Calculated properties

When gaseous N2H4 (10 Pa in 100 Pa of N2) is calculated with unimolecular rate theory on CCSD(T)//PBE0-D3(BJ) (remark: the same calculation in ωB97M-V missed its lab check on main-group rates; faster routes may be missing), the log10(k_max / s⁻¹) for total one-step unimolecular decomposition at 100 °C, with k_max an upper bound is -23.2, the log10(k_max / s⁻¹) for total one-step unimolecular decomposition at 200 °C, with k_max an upper bound is -15.6, the log10(k_max / s⁻¹) for total one-step unimolecular decomposition at 300 °C, with k_max an upper bound is -10.7, the log10(k_max / s⁻¹) for total one-step unimolecular decomposition at 400 °C, with k_max an upper bound is -7.3 and the conservative (lower-bound) decomposition temperature, total one-step unimolecular rate of 0.01 s⁻¹ is 660 °C.
When gaseous Pt(PF3)4 (10 Pa in 100 Pa of N2) is calculated with unimolecular rate theory on ωB97M(2)//PBE0-D3(BJ) (remark: the same calculation in ωB97M-V missed its lab check on main-group rates), the log10(k_max / s⁻¹) for total one-step unimolecular decomposition at 100 °C, with k_max an upper bound is 4.2, the log10(k_max / s⁻¹) for total one-step unimolecular decomposition at 200 °C, with k_max an upper bound is 6.1, the log10(k_max / s⁻¹) for total one-step unimolecular decomposition at 300 °C, with k_max an upper bound is 6.6 and the log10(k_max / s⁻¹) for total one-step unimolecular decomposition at 400 °C, with k_max an upper bound is 6.7.
We ran unimolecular rate theory on ωB97M-V//PBE0-D3(BJ) on gaseous WCl4 (10 Pa in 100 Pa of N2) (remark: this method missed its lab check on main-group rates) and found that its log10(k_max / s⁻¹) for total one-step unimolecular decomposition at 100 °C, with k_max an upper bound is -33.9, its log10(k_max / s⁻¹) for total one-step unimolecular decomposition at 200 °C, with k_max an upper bound is -23.4, its log10(k_max / s⁻¹) for total one-step unimolecular decomposition at 300 °C, with k_max an upper bound is -16.7 and its log10(k_max / s⁻¹) for total one-step unimolecular decomposition at 400 °C, with k_max an upper bound is -12.2.
When gaseous Al(CH3)I2 (10 Pa in 100 Pa of N2) is calculated with unimolecular rate theory on ωB97M-V//PBE0-D3(BJ) (remark: this method missed its lab check on main-group rates), the log10(k_max / s⁻¹) for total one-step unimolecular decomposition at 100 °C, with k_max an upper bound is -29.4, the log10(k_max / s⁻¹) for total one-step unimolecular decomposition at 200 °C, with k_max an upper bound is -19.5, the log10(k_max / s⁻¹) for total one-step unimolecular decomposition at 300 °C, with k_max an upper bound is -13.2, the log10(k_max / s⁻¹) for total one-step unimolecular decomposition at 400 °C, with k_max an upper bound is -8.9 and the conservative (lower-bound) decomposition temperature, total one-step unimolecular rate of 0.01 s⁻¹ is 685 °C.
When gaseous CHCCHCCF2 (10 Pa in 100 Pa of N2) is calculated with unimolecular rate theory on PBE0-D3(BJ) (remark: the same calculation in ωB97M-V missed its lab check on main-group rates; faster routes may be missing), the log10(k_max / s⁻¹) for total one-step unimolecular decomposition at 100 °C, with k_max an upper bound is -28.0, the log10(k_max / s⁻¹) for total one-step unimolecular decomposition at 200 °C, with k_max an upper bound is -18.5, the log10(k_max / s⁻¹) for total one-step unimolecular decomposition at 300 °C, with k_max an upper bound is -12.3, the log10(k_max / s⁻¹) for total one-step unimolecular decomposition at 400 °C, with k_max an upper bound is -7.9 and the conservative (lower-bound) decomposition temperature, total one-step unimolecular rate of 0.01 s⁻¹ is 610 °C.
We ran unimolecular rate theory on CCSD(T)//PBE0-D3(BJ) on gaseous SiF3CH3 (10 Pa in 100 Pa of N2) (remark: the same calculation in ωB97M-V missed its lab check on main-group rates) and found that its log10(k_max / s⁻¹) for total one-step unimolecular decomposition at 100 °C, with k_max an upper bound is -41.1, its log10(k_max / s⁻¹) for total one-step unimolecular decomposition at 200 °C, with k_max an upper bound is -28.5, its log10(k_max / s⁻¹) for total one-step unimolecular decomposition at 300 °C, with k_max an upper bound is -20.3 and its log10(k_max / s⁻¹) for total one-step unimolecular decomposition at 400 °C, with k_max an upper bound is -14.6.
When gaseous CF2O (10 Pa in 100 Pa of N2) is calculated with unimolecular rate theory on CCSD(T)//PBE0-D3(BJ) (remark: the same calculation in ωB97M-V missed its lab check on main-group rates), the log10(k_max / s⁻¹) for total one-step unimolecular decomposition at 100 °C, with k_max an upper bound is -57.0, the log10(k_max / s⁻¹) for total one-step unimolecular decomposition at 200 °C, with k_max an upper bound is -42.3, the log10(k_max / s⁻¹) for total one-step unimolecular decomposition at 300 °C, with k_max an upper bound is -32.8 and the log10(k_max / s⁻¹) for total one-step unimolecular decomposition at 400 °C, with k_max an upper bound is -26.2.
When gaseous Al(EtCp)(CH3)2 (10 Pa in 100 Pa of N2) is calculated with unimolecular rate theory on PBE0-D3(BJ) (remark: the same calculation in ωB97M-V missed its lab check on main-group rates), the log10(k_max / s⁻¹) for total one-step unimolecular decomposition at 100 °C, with k_max an upper bound is -10.5, the log10(k_max / s⁻¹) for total one-step unimolecular decomposition at 200 °C, with k_max an upper bound is -5.5, the log10(k_max / s⁻¹) for total one-step unimolecular decomposition at 300 °C, with k_max an upper bound is -2.1, the log10(k_max / s⁻¹) for total one-step unimolecular decomposition at 400 °C, with k_max an upper bound is 0.2 and the conservative (lower-bound) decomposition temperature, total one-step unimolecular rate of 0.01 s⁻¹ is 305 °C.
When gaseous WOBr4 (10 Pa in 100 Pa of N2) is calculated with unimolecular rate theory on CCSD(T)//PBE0-D3(BJ) (remark: the same calculation in ωB97M-V missed its lab check on main-group rates), the log10(k_max / s⁻¹) for total one-step unimolecular decomposition at 100 °C, with k_max an upper bound is -10.6, the log10(k_max / s⁻¹) for total one-step unimolecular decomposition at 200 °C, with k_max an upper bound is -5.3, the log10(k_max / s⁻¹) for total one-step unimolecular decomposition at 300 °C, with k_max an upper bound is -2.1, the log10(k_max / s⁻¹) for total one-step unimolecular decomposition at 400 °C, with k_max an upper bound is 0.0 and the conservative (lower-bound) decomposition temperature, total one-step unimolecular rate of 0.01 s⁻¹ is 305 °C.
We ran unimolecular rate theory on r2SCAN-D4//PBE0-D3(BJ) on gaseous cyclo[C(CH2CH3)(SiCl3)CHCHCHCH] (10 Pa in 100 Pa of N2) (remark: the same calculation in ωB97M-V missed its lab check on main-group rates; faster routes may be missing) and found that its log10(k_max / s⁻¹) for total one-step unimolecular decomposition at 100 °C, with k_max an upper bound is -14.7, its log10(k_max / s⁻¹) for total one-step unimolecular decomposition at 200 °C, with k_max an upper bound is -7.1, its log10(k_max / s⁻¹) for total one-step unimolecular decomposition at 300 °C, with k_max an upper bound is -2.1, its log10(k_max / s⁻¹) for total one-step unimolecular decomposition at 400 °C, with k_max an upper bound is 1.3 and its conservative (lower-bound) decomposition temperature, total one-step unimolecular rate of 0.01 s⁻¹ is 305 °C.
When gaseous Al(N(CH3)2)2(hfac) (10 Pa in 100 Pa of N2, hfac: hexafluoroacetylacetonate) is calculated with unimolecular rate theory on CCSD(T)//PBE0-D3(BJ) (remark: the same calculation in ωB97M-V missed its lab check on main-group rates), the log10(k_max / s⁻¹) for total one-step unimolecular decomposition at 100 °C, with k_max an upper bound is -18.6, the log10(k_max / s⁻¹) for total one-step unimolecular decomposition at 200 °C, with k_max an upper bound is -11.8, the log10(k_max / s⁻¹) for total one-step unimolecular decomposition at 300 °C, with k_max an upper bound is -6.7, the log10(k_max / s⁻¹) for total one-step unimolecular decomposition at 400 °C, with k_max an upper bound is -2.9 and the conservative (lower-bound) decomposition temperature, total one-step unimolecular rate of 0.01 s⁻¹ is 430 °C.
When gaseous cyclo[C(CH3)(SiCl3)CHCHCHCH] (10 Pa in 100 Pa of N2) is calculated with unimolecular rate theory on ωB97M-V//PBE0-D3(BJ) (remark: this method missed its lab check on main-group rates; faster routes may be missing), the log10(k_max / s⁻¹) for total one-step unimolecular decomposition at 100 °C, with k_max an upper bound is -21.6, the log10(k_max / s⁻¹) for total one-step unimolecular decomposition at 200 °C, with k_max an upper bound is -12.7, the log10(k_max / s⁻¹) for total one-step unimolecular decomposition at 300 °C, with k_max an upper bound is -6.9, the log10(k_max / s⁻¹) for total one-step unimolecular decomposition at 400 °C, with k_max an upper bound is -2.9 and the conservative (lower-bound) decomposition temperature, total one-step unimolecular rate of 0.01 s⁻¹ is 425 °C.
When gaseous CH2C(OH)CHCO (10 Pa in 100 Pa of N2) is calculated with unimolecular rate theory on CCSD(T)//PBE0-D3(BJ) (remark: the same calculation in ωB97M-V missed its lab check on main-group rates; faster routes may be missing; the fastest channel needs a change of spin, so may be far slower; a species has a lower, rearranged form), the log10(k_max / s⁻¹) for total one-step unimolecular decomposition at 100 °C, with k_max an upper bound is -20.2, the log10(k_max / s⁻¹) for total one-step unimolecular decomposition at 200 °C, with k_max an upper bound is -12.1, the log10(k_max / s⁻¹) for total one-step unimolecular decomposition at 300 °C, with k_max an upper bound is -6.8, the log10(k_max / s⁻¹) for total one-step unimolecular decomposition at 400 °C, with k_max an upper bound is -3.3 and the conservative (lower-bound) decomposition temperature, total one-step unimolecular rate of 0.01 s⁻¹ is 450 °C.
When gaseous TaBr4 (10 Pa in 100 Pa of N2) is calculated with unimolecular rate theory on ωB97M(2)//PBE0-D3(BJ) (remark: the same calculation in ωB97M-V missed its lab check on main-group rates; a ground state's spin is unsure), the log10(k_max / s⁻¹) for total one-step unimolecular decomposition at 100 °C, with k_max an upper bound is -34.7, the log10(k_max / s⁻¹) for total one-step unimolecular decomposition at 200 °C, with k_max an upper bound is -23.9, the log10(k_max / s⁻¹) for total one-step unimolecular decomposition at 300 °C, with k_max an upper bound is -17.2 and the log10(k_max / s⁻¹) for total one-step unimolecular decomposition at 400 °C, with k_max an upper bound is -12.6.
We ran unimolecular rate theory on ωB97M(2)//PBE0-D3(BJ) on gaseous ZrF4 (10 Pa in 100 Pa of N2) (remark: the same calculation in ωB97M-V missed its lab check on main-group rates; faster routes may be missing) and found that its log10(k_max / s⁻¹) for total one-step unimolecular decomposition at 100 °C, with k_max an upper bound is -74.3, its log10(k_max / s⁻¹) for total one-step unimolecular decomposition at 200 °C, with k_max an upper bound is -54.0, its log10(k_max / s⁻¹) for total one-step unimolecular decomposition at 300 °C, with k_max an upper bound is -41.6 and its log10(k_max / s⁻¹) for total one-step unimolecular decomposition at 400 °C, with k_max an upper bound is -33.0.
We ran unimolecular rate theory on r2SCAN-D4//PBE0-D3(BJ) on gaseous cyclo[CH(SiH3)CHCHCHCH] (10 Pa in 100 Pa of N2) (remark: the same calculation in ωB97M-V missed its lab check on main-group rates; faster routes may be missing) and found that its log10(k_max / s⁻¹) for total one-step unimolecular decomposition at 100 °C, with k_max an upper bound is -18.9, its log10(k_max / s⁻¹) for total one-step unimolecular decomposition at 200 °C, with k_max an upper bound is -11.0, its log10(k_max / s⁻¹) for total one-step unimolecular decomposition at 300 °C, with k_max an upper bound is -5.8, its log10(k_max / s⁻¹) for total one-step unimolecular decomposition at 400 °C, with k_max an upper bound is -2.2 and its conservative (lower-bound) decomposition temperature, total one-step unimolecular rate of 0.01 s⁻¹ is 405 °C.